Computed values

the second transition state in the aqueous cleavage of the Ge-Si bond of Ge(SiH3)(OH)2-SiH3 (a cluster model of SiGe) by NH3, 3 further explicit waters, etchant at 1 mol/L, direct path with no adduct; at this point: H transfer by B3LYP-D4/C-PCM => Ge-Si distance (bond to the leaving group) 4.059 Å, magnitude of the imaginary frequency 1098 cm-1
Ge(OSiH$_{3}$)(SiH$_{3}$)$_{2}$–SiH$_{3}$ molecule in water, dash indicates the target bond, before onset of attack by B3LYP-D4/C-PCM => Ge-Si distance (bond to the leaving group) 2.404 Å
third transition state in the aqueous oxidation of the Ge-Si bond of Ge(SiH3)(OH)2-SiH3 (a cluster model of SiGe) by HOCl, 3 further explicit waters, etchant at 1 mol/L, multistep oxidation; at this point: Ge-O forms, Ge-Si breaks and O-Cl breaks by B3LYP-D4/C-PCM => Ge-Si distance (bond to the leaving group) 2.527 Å, magnitude of the imaginary frequency 108 cm-1, Ge-O distance (forming bond) 2.682 Å, angle between the forming bond and the bond to the leaving group 41 degrees
third transition state of the Ge-Si bond rupture mechanism in the wet etching of SiGe by aqueous OH⁻ (cluster model Ge(SiH$_{3}$)(OH)$_{2}$-SiH$_{3}$), 3 further explicit waters, etchant at 1 mol/L, associative path; at this point: H transfer by B3LYP-D4/C-PCM => Ge-Si distance (bond to the leaving group) 4.096 Å, magnitude of the imaginary frequency 1178 cm-1
first transition state (TS1) in the aqueous reaction of F⁻ with GeH(SiH$_{3}$)F-SiH$_{3}$ (SiGe model cluster, Ge-Si scission), 3 further explicit waters, etchant at 1 mol/L, associative path; at this point: Ge-F forms by B3LYP-D4/C-PCM => Ge-Si distance (bond to the leaving group) 2.394 Å, magnitude of the imaginary frequency 52 cm-1, Ge-F distance (forming bond) 3.215 Å, angle between the forming bond and the bond to the leaving group 64 degrees
the second transition state in the aqueous oxidation of the Ge-Si bond of GeH(SiH3)(OH)-SiH3 (a cluster model of SiGe) by HO2⁻, 3 further explicit waters, etchant at 1 mol/L, multistep oxidation; at this point: Ge-O forms, Ge-Si breaks and O-O breaks by B3LYP-D4/C-PCM => Ge-Si distance (bond to the leaving group) 2.788 Å, magnitude of the imaginary frequency 402 cm-1, Ge-O distance (forming bond) 2.584 Å, angle between the forming bond and the bond to the leaving group 37 degrees
first intermediate in the aqueous oxidation of the Ge-Si bond of Ge(SiH3)(OH)2-SiH3 (a cluster model of SiGe) by HO2⁻, 2 further explicit waters, etchant at 1 mol/L, multistep oxidation; at this point: adduct by B3LYP-D4/C-PCM => Ge-Si distance (bond to the leaving group) 2.400 Å
first transition state in the aqueous oxidation of the Ge-Si bond of GeH2(SiH3)-SiH3 (a cluster model of SiGe) by HO2⁻, no further explicit waters, etchant at 1 mol/L, multistep oxidation; at this point: Si-O forms by B3LYP-D4/C-PCM => Ge-Si distance (bond to the leaving group) 2.385 Å, magnitude of the imaginary frequency 41 cm-1
second intermediate in the aqueous cleavage of the Ge-Si bond of Ge(SiH3)(OH)2-SiH3 (a cluster model of SiGe) by F⁻, 1 further explicit water, etchant at 1 mol/L, associative path; at this point: with the bond broken and a new group on the center by B3LYP-D4/C-PCM => Ge-Si distance (bond to the leaving group) 4.563 Å, Ge-F distance (new bond) 1.805 Å, angle between the new bond and the bond to the leaving group 78 degrees
first intermediate in the aqueous oxidation of the Ge-Si bond of Ge(GeH3)(SiH3)(OH)-SiH3 (a cluster model of SiGe) by HO2⁻, 3 further explicit waters, etchant at 1 mol/L, multistep oxidation; at this point: with the bond whole by B3LYP-D4/C-PCM => Ge-Si distance (bond to the leaving group) 2.412 Å
fourth intermediate in the aqueous oxidation of the Ge-Si bond of Ge(OH)2F-SiH3 (a cluster model of SiGe) by HO2⁻, 3 further explicit waters, etchant at 1 mol/L, multistep oxidation; at this point: with the bond broken and nothing in its place by B3LYP-D4/C-PCM => Ge-Si distance (bond to the leaving group) 5.270 Å
second intermediate in the aqueous oxidation of the Ge-Si bond of Ge(SiH3)(OH)2-SiH3 (a cluster model of SiGe) by H2O2, 3 further explicit waters, etchant at 1 mol/L, multistep oxidation; at this point: with the bond broken and nothing in its place by B3LYP-D4/C-PCM => Ge-Si distance (bond to the leaving group) 5.553 Å
third transition state in the aqueous cleavage of the Ge-Si bond of Ge(OSiH3)(SiH3)2-SiH3 (a cluster model of SiGe under its native oxide) by OH⁻, 3 further explicit waters, etchant at 1 mol/L, associative path; at this point: H transfer by B3LYP-D4/C-PCM => Ge-Si distance (bond to the leaving group) 4.060 Å, magnitude of the imaginary frequency 1130 cm-1
the second intermediate in the aqueous cleavage of the Ge-Si bond of Ge(OH)2F-SiH3 (a cluster model of SiGe) by HF2⁻, 3 further explicit waters, etchant at 1 mol/L, associative path; at this point: adduct by B3LYP-D4/C-PCM => Ge-Si distance (bond to the leaving group) 2.404 Å
first transition state in the aqueous oxidation of the Ge-Si bond of Ge(SiH3)(OH)2-SiH3 (a cluster model of SiGe) by H2O2, 1 further explicit water, etchant at 1 mol/L, multistep oxidation; at this point: Si-O forms and 2 H transfers by B3LYP-D4/C-PCM => Ge-Si distance (bond to the leaving group) 2.429 Å, magnitude of the imaginary frequency 701 cm-1
GeH$_{3}$–SiH$_{3}$ molecule in water, dash indicates the target bond, before onset of attack by B3LYP-D4/C-PCM => Ge-Si distance (bond to the leaving group) 2.390 Å
the third transition state in the aqueous oxidation of the Ge-Si bond of Ge(GeH3)2(OH)-SiH3 (a cluster model of SiGe) by HO2⁻, 3 further explicit waters, etchant at 1 mol/L, multistep oxidation; at this point: Ge-O forms and O-O breaks by B3LYP-D4/C-PCM => Ge-Si distance (bond to the leaving group) 2.815 Å, magnitude of the imaginary frequency 142 cm-1, Ge-O distance (forming bond) 2.795 Å, angle between the forming bond and the bond to the leaving group 36 degrees
the second transition state in the aqueous oxidation of the Ge-Si bond of Ge(SiH3)(OH)2-SiH3 (a cluster model of SiGe) by H2O2 with HCl, 3 further explicit waters, etchant at 1 mol/L, its parts already together, multistep oxidation; at this point: Ge-O forms, O-O breaks and 2 H transfers by B3LYP-D4/C-PCM => Ge-Si distance (bond to the leaving group) 3.147 Å, magnitude of the imaginary frequency 442 cm-1, Ge-O distance (forming bond) 2.352 Å, angle between the forming bond and the bond to the leaving group 32 degrees
the third transition state in the aqueous oxidation of the Ge-Si bond of GeH(SiH3)2-SiH3 (a cluster model of SiGe) by HO2⁻, 3 further explicit waters, etchant at 1 mol/L, multistep oxidation; at this point: Ge-O forms and O-O breaks by B3LYP-D4/C-PCM => Ge-Si distance (bond to the leaving group) 5.195 Å, magnitude of the imaginary frequency 414 cm-1, Ge-O distance (forming bond) 2.910 Å, angle between the forming bond and the bond to the leaving group 17 degrees
first transition state in the aqueous oxidation of the Ge-Si bond of Ge(SiH3)(OH)2-SiH3 (a cluster model of SiGe) by H2O2 with H3O⁺, 3 further explicit waters, etchant at 1 mol/L, its parts already together, multistep oxidation; at this point: Si-O forms and 2 H transfers by B3LYP-D4/C-PCM => Ge-Si distance (bond to the leaving group) 2.441 Å, magnitude of the imaginary frequency 667 cm-1
GeH$_{2}$(SiH$_{3}$)-SiH$_{3}$ cluster model of SiGe at the second transition state of Ge–Si cleavage by F⁻(aq), 3 further explicit waters, etchant at 1 mol/L, direct path with no adduct; at this point: H transfer by B3LYP-D4/C-PCM => Ge-Si distance (bond to the leaving group) 4.198 Å, magnitude of the imaginary frequency 1060 cm-1
second intermediate in the aqueous oxidation of the Ge-Si bond of GeH(SiH3)F-SiH3 (a cluster model of SiGe) by H2O2, 3 further explicit waters, etchant at 1 mol/L, multistep oxidation; at this point: with the bond broken and nothing in its place by B3LYP-D4/C-PCM => Ge-Si distance (bond to the leaving group) 4.859 Å
TS2 (aqueous Ge–Si cleavage by HF$_{2}$⁻, GeH(OH)$_{2}$-SiH$_{3}$ cluster model of SiGe), 3 further explicit waters, etchant at 1 mol/L, direct path with no adduct; at this point: 3 H transfers by B3LYP-D4/C-PCM => Ge-Si distance (bond to the leaving group) 4.143 Å, magnitude of the imaginary frequency 985 cm-1
the transition state in the aqueous cleavage of the Ge-Si bond of GeH2-Si on an edge of a ten-atom cage cut from silicon and capped with H, as on a (100) face, with Si elsewhere (a cluster model of SiGe) by HF, 3 further explicit waters, etchant at 1 mol/L, direct path with no adduct; at this point: Ge-F forms, Ge-Si breaks and 4 H transfers by B3LYP-D4/C-PCM => Ge-Si distance (bond to the leaving group) 3.367 Å, magnitude of the imaginary frequency 964 cm-1, Ge-F distance (forming bond) 1.873 Å, angle between the forming bond and the bond to the leaving group 173 degrees
second intermediate in the aqueous cleavage of the Ge-Si bond of Ge(SiH3)(OH)2-SiH3 (a cluster model of SiGe) by F⁻ with NH4⁺, 3 further explicit waters, etchant at 1 mol/L, its parts already together, associative path; at this point: with the bond broken and a new group on the center by B3LYP-D4/C-PCM => Ge-Si distance (bond to the leaving group) 4.165 Å, Ge-F distance (new bond) 1.796 Å, angle between the new bond and the bond to the leaving group 123 degrees
Ge(SiH$_{3}$)(OH)$_{2}$-SiH$_{3}$ cluster model of SiGe at the second transition state of Ge–Si cleavage by F⁻(aq), 1 further explicit water, etchant at 1 mol/L, associative path; at this point: Ge-Si breaks by B3LYP-D4/C-PCM => Ge-Si distance (bond to the leaving group) 3.361 Å, magnitude of the imaginary frequency 44 cm-1
first reaction intermediate formed when the HF$_{2}$⁻ ion cleaves the Ge-Si bond of GeHF$_{2}$-SiH$_{3}$ (a model cluster for SiGe) in aqueous solution, 3 further explicit waters, etchant at 1 mol/L, associative path; at this point: adduct by B3LYP-D4/C-PCM => Ge-Si distance (bond to the leaving group) 2.393 Å
first intermediate in the aqueous cleavage of the Ge-Si bond of GeH(SiH3)F-SiH3 (a cluster model of SiGe) by water, 3 further explicit waters, in pure water, associative path; at this point: adduct by B3LYP-D4/C-PCM => Ge-Si distance (bond to the leaving group) 2.394 Å, Ge-O distance (new bond) 2.505 Å, angle between the new bond and the bond to the leaving group 84 degrees
first transition state (TS1) in the aqueous reaction of H2O with GeH$_{2}$(SiH$_{3}$)-SiH$_{3}$ (SiGe model cluster, Ge-Si bond cleavage), 3 further explicit waters, in pure water, direct path with no adduct; at this point: Ge-O forms and Ge-Si breaks by B3LYP-D4/C-PCM => Ge-Si distance (bond to the leaving group) 3.351 Å, magnitude of the imaginary frequency 197 cm-1, Ge-O distance (forming bond) 1.980 Å, angle between the forming bond and the bond to the leaving group 155 degrees
second transition state in the aqueous oxidation of the Ge-Si bond of GeH(SiH3)F-SiH3 (a cluster model of SiGe) by HO2⁻, 3 further explicit waters, etchant at 1 mol/L, multistep oxidation; at this point: Si-O forms and Ge-O breaks by B3LYP-D4/C-PCM (remark: the vibrations don't confirm a saddle) => Ge-Si distance (bond to the leaving group) 2.397 Å, magnitude of the imaginary frequency 15 cm-1
first transition state for cleavage of the Ge–Si bond in the SiGe cluster model GeH$_{3}$-SiH$_{3}$ by OH⁻ in aqueous solution, 3 further explicit waters, etchant at 1 mol/L, direct path with no adduct; at this point: Ge-O forms and Ge-Si breaks by B3LYP-D4/C-PCM => Ge-Si distance (bond to the leaving group) 3.017 Å, magnitude of the imaginary frequency 61 cm-1, Ge-O distance (forming bond) 1.927 Å, angle between the forming bond and the bond to the leaving group 171 degrees
second intermediate in the aqueous oxidation of the Ge-Si bond of GeH2(SiH3)-SiH3 (a cluster model of SiGe) by H2O2 with NH3, 3 further explicit waters, etchant at 1 mol/L, its parts already together, multistep oxidation; at this point: with the bond broken and nothing in its place by B3LYP-D4/C-PCM => Ge-Si distance (bond to the leaving group) 4.424 Å